Computed values

compound & space group & functional & result \\
\hline
Cd2Zn3S2Te3 & R3m & DFT (PBEsol) & elastic stiffness coefficient c44 17.74 GPa; VRH Poisson's ratio 0.330; isotropic aggregate V_P 3.825 km s⁻¹; speed of sound (shear waves, polycrystal) 1.926 km s⁻¹; Θ_D (elastic) 215.5 K \\
Ni5 Pd2 & R-3m & EAM (force field) & elastic stiffness coefficient c44 49.26 GPa; VRH Poisson's ratio 0.330 \\